We ran r2SCAN on r2SCAN+rVV10 geometries on a Cl atom (bonded to Si; one of 2 alike) of intact adsorbed SiMeCl3 on Ir(111)-(2×2) with 0.25 ML of O in fcc sites (coverage = 0.98/nm2) (remark: at best metastable, as a reacted form is lower) and found that its Cl Bader charge (ground state) is -0.74 e. We ran HISS on O-site vacancy in 1:2 In:Zn amorphous oxide (cation atomic ratio) (156-atom cell, configuration 5) (remark: a learned potential made the glass; not checked against measurements) and found that its E_CBM − ε(+2/0), each charge state in its own ground-state site is -0.17 eV. When an O atom (neighbours Ga at 1.88 Å (which has 5 O), Ga at 1.90 Å (4 O), Ga at 1.98 Å (6 O), Zn at 2.48 Å (4 O); 2.59 Å from the defect) at interstitial H (charge -1; as H on metal; nearest metals Zn at 1.7 Å, Ga at 1.7 Å, Zn at 2.5 Å, Ga at 2.9 Å and Ga at 3.1 Å) in a-GaZnO (Ga:Zn = 5:1) is calculated with LAK ΔSCF on r2SCAN geometries (remark: not checked against measurements; a learned potential made the glass; usually not the lowest form at this charge; without the cell's charged background, about 0.2 eV higher per unit of positive charge), the O 1s core-level shift (CLS) from the mean O binding energy in the pristine film is -1.11 eV. We ran detailed balance with unit sticking on r2SCAN+rVV10//rev-vdW-DF2 on HfCpCl3 adsorbed on Hf/N-terminated HfN(100) (remark: the same calculation in rev-vdW-DF2 missed its lab check on binding energies) and found that its desorption rate constant at 200 °C, log10(k/s⁻¹) is -23.4, its desorption rate constant at 300 °C, log10(k/s⁻¹) is -16.0 and its desorption rate constant at 400 °C, log10(k/s⁻¹) is -10.9. When a pair made of C incorporated on the O sublattice and an O vacancy (CO–VO) in monoclinic HfO2 [No. 14] (O sites with 3 Hf ligands, mean bond length 2.08 Å, and 3 Hf ligands, mean bond length 2.08 Å, net spin moment 1 μB when the charge is +3 and 0 μB when it is +2, metastable geometry at charge +2) is calculated with r²SCAN (remark: it has rearranged away from the named sites; one charge is never the lowest (negative U); such values missed their lab check), the FWHM at 0 K of the luminescence from electron capture by a centre of charge +3 is 0.45 eV. When a pair made of La incorporated on the Hf sublattice and Ti incorporated on the Hf sublattice (LaHf–TiHf) in hafnium zirconium oxide HfZrO4 [No. 7] (polar orthorhombic phase, Hf and Zr in alternate (001) planes, charge 0, spin 1/2, about C1 symmetry, nucleus: Zr with 7 O at 2.03 to 2.29 Å, 2.26 Å from the atom with the most spin) is calculated with PBEsol on HSE06 geometries (remark: a lower, rearranged state exists), the net spin within the atom's Voronoi cell is -0.004 electrons. When a Si vacancy near the interface of a HfO2/SiO2 stack on Si(110) (interface 1: upper (110) face of Si next to SiO2, distance into Si: 6.5 Å, site coordination: 4 Si) is calculated with TASK (remark: one site in one model; one charge is only metastable; a nearby site is lower; a lower state of another sort isn't counted; the same calculation in HSE06 missed its lab check), the ε(+2/+1) − E_VBM, Si is -0.48 eV. We ran transition-state theory on r2SCAN+rVV10 with PBEsol's prefactor on a single Co adatom on the Zr(0001) surface (remark: this method missed its lab check on barriers; the adatom is metastable, as it's lower once it enters or rearranges the surface; functionals disagree on its spin; the slab's magnetism may be an artefact) and found that its Γ_hop per path in the easiest direction at 25 °C is 8.6e+09 s⁻¹, its Γ_hop per path in the easiest direction at 100 °C is 2.9e+10 s⁻¹ and its Γ_hop per path in the easiest direction at 250 °C is 1.2e+11 s⁻¹. We ran r2SCAN+rVV10//rev-vdW-DF2 on gaseous PtCCl2O in the saturated vapor over solid Pt2(CO)2Cl4 (molecular crystal in the P42/m structure, primitive cell of 2 formula units) (remark: the same calculation in rev-vdW-DF2 missed its lab check on differences between like compounds; melting and decomposition are ignored) and found that its mole fraction at T(P_vap = 1 Torr) is 2.3e-14. When vacancy-assisted Os migration in palladium silicide Pd2Si [No. 189] (on the Pd sublattice, in a pair with one Pd vacancy) is calculated with PBEsol on r2SCAN geometries (remark: the same calculation in r2SCAN missed its lab check), the activation energy for diffusion with a frozen-in vacancy concentration is 1.43 eV. We ran HSE06//r2SCAN+rVV10 on the reconstructed clean β-Ga2O3(010) surface after replacement of 7.3 O atoms per nm² with 2 F each (periodic surface cell, 1.37 nm² in area) (remark: a rebuilt layer, which a real surface needn't reach) and found that its E_vac(modified) − E_vac(unmodified), each relative to the potential deep in the slab is 0.79 eV. We ran RPBE//rev-vdW-DF2 on H2 on Al/Ir-terminated IrAl(110) with 7.8 preadsorbed Cl atoms/nm² (slab area 1.02 × 10⁻¹⁴ cm² per cell) (remark: the same calculation in rev-vdW-DF2 missed its lab check on clean surfaces) and found that its binding energy to the surface (negative if bound) is 0.01 eV. We ran HSE06 on a pair made of F incorporated on the O sublattice and La incorporated on the Al sublattice (FO–LaAl) in alpha-Al2O3 (charge 0, spin 1/2, about C1 symmetry, nucleus: Al with 5 O at 1.78 to 2.07 Å, 2.79 Å from the atom with the most spin) (remark: this charge is never the stable one; the sign means little, as η is near 1) and found that its ²⁷Al quadrupolar coupling constant is -4.74 MHz and its η_Q is 0.99. We ran PBEsol ΔSCF on r2SCAN+rVV10 geometries on a surface O atom (bonded to 3 La, and to Al of the adsorbate; 0.3 Å below the adsorbate-free surface's top heavy atom) beside the adsorbed product of the step O-H* + AlCl3 → O-AlCl2* + HCl on (0001)-oriented hexagonal La2O3 with a hydroxylated surface carrying 10.0 OH sites per nm² (coverage = 0.83/nm2) (remark: its lab check passed, but had no case like this; one of several forms of this termination; the surface is metastable, as it has a lower form; the product may have lower forms; a little less sure, as it converged slowly) and found that its O 1s core-level binding energy (CLBE, from the surface's pre-adsorption vacuum level, aligned to one measured peak) is 533.05 eV. We ran optB88-vdW on rev-vdW-DF2 geometries on an ordered monolayer of the thiol C4H10S (R-SH → RS* + H*, R = butyl, H* on a surface anion) on bare GaN(10-10) surface (Γ = 4.06 molecules nm⁻², 2/cell) (remark: this kind of calculation missed its lab check; such changes were mostly too negative) and found that its work function shift ΔΦ on coating (vacuum-level step, excluding band bending) is -0.86 eV. We ran detailed balance with unit sticking on optB88-vdW//rev-vdW-DF2 on adsorbed CH3NH2 on Si-terminated Mo5Si3(110) (remark: the same calculation in rev-vdW-DF2 missed its lab check on binding energies) and found that its desorption rate constant at 200 °C, log10(k/s⁻¹) is 5.8, its desorption rate constant at 300 °C, log10(k/s⁻¹) is 7.7 and its desorption rate constant at 400 °C, log10(k/s⁻¹) is 9.0. We ran rev-vdW-DF2 on solid In2(NHtBu)2(NMe2)4 (molecular crystal, space group P21/c, 2 formula units per primitive cell, hypothetical packing copied from the Al analogue) (remark: the real compound may be bridged, and far less volatile) and found that its In-N bond length (avg.) is 2.154 Å, its minimum intermolecular C–H distance is 2.80 Å, its shortest intermolecular H···H distance is 2.28 Å and its minimum intermolecular N–H distance is 2.83 Å. We ran RPBE on a regular In-O bond near the interface of Al2O3 on In-terminated InP(001) (0.5 Å into the amorphous Al2O3 from interface 1, the upper cation-terminated (001) face of InP against Al2O3, total charge 0, reaction: In-O + H2 → In-H + H-O) (remark: one path at one site in one model; the bonds that change differ from those named; may include a change elsewhere in the stack; not checked against measurements) and found that its ΔE_IS vs. neutral site + H2(g) is 0.92 eV and its saddle-point energy relative to the neutral site and H2 at infinite separation is 1.16 eV. We ran r²SCAN on an O atom (bonded to 2 In and 2 Ga; 2.91 Å from the defect) at interstitial H (charge +1; as a hydroxyl; nearest metals In at 2.5 Å, In at 2.6 Å, In at 2.8 Å, Ga at 2.9 Å and In at 3.0 Å) in a-InGaO (In:Ga = 2:1) (remark: such values missed their lab check; a learned potential made the glass; includes a lasting rearrangement of the glass) and found that its ¹⁷O QCC (C_Q) is 2.13 MHz and its asymmetry parameter η of the electric field gradient tensor is 0.28. We ran harmonic transition-state theory on RPBE//rev-vdW-DF2 on the reaction Ru(acac)2(CO)2* → Ru(acac)2(CO)* + CO* on Ru(0001) precovered with 5.0 O per nm² (1.59 nm² cell, acac: acetylacetonate) (remark: may be too fast, as any rise to the separated fragments isn't counted; the reactant is unbound in this method, so this means little) and found that its log10(k_1/s⁻¹), forward step, T = 200 °C is 9.7, its log10(k_1/s⁻¹), forward step, T = 300 °C is 10.3 and its log10(k_1/s⁻¹), forward step, T = 400 °C is 10.6. When interstitial La in amorphous Y2Si2O7 (defect charge +3, energetically preferred site of each cell, arithmetic mean over cells) is calculated with r²SCAN (remark: a learned potential made the glass), the net atomic charge of La from Bader analysis is 2.29 e and the total magnetic moment is 0.0 μB. When the dissociation of Si3H8* into SiH3SiH2* and SiH3* on the Si-terminated TaSi2(10-12) slab precovered by N(CH3)2 at 3.9 per nm² (slab area 1.53 × 10⁻¹⁴ cm² per cell) is calculated with optB88-vdW//rev-vdW-DF2 (remark: the same calculation in rev-vdW-DF2 missed its lab check on clean surfaces' barriers; the surface itself rearranges; an adsorbed state may be short-lived; the layer rearranges into a higher form than its reference, and a lower one may exist; only an estimate, as no saddle converged), the reverse reaction barrier with respect to separately adsorbed products is 2.07 eV. When antipolar orthorhombic (Pbca) ZrO2 with Zn on 3.12% of the cation sites and compensating vacancies on 1.56% of the O sites (clamped to the polar phase's (001) plane at +2% biaxial strain, in its own lowest orientation, one quasi-random Zr31ZnO63 cell) is calculated with PBEsol (remark: not checked against measurements), the theoretical energy band gap (counting any defect levels) is 3.54 eV. When the saddle point for the gas-phase WBr5 + BCl3 → WBr4Cl + BBrCl2 ligand-exchange reaction (doublet channel, step 1 (of 2)) is calculated with ωB97X-D3(BJ), the r(B–Br) for the bond made in the reaction is 2.71 Å and the Mayer bond order of the new B–Br bond made by the reaction is 0.23.